Calculated properties

CuBa10B5N12 (space group P4_2/mnm) by HSE06 with spin-orbit coupling → HSE06 band gap reduction due to spin-orbit coupling 0.02 eV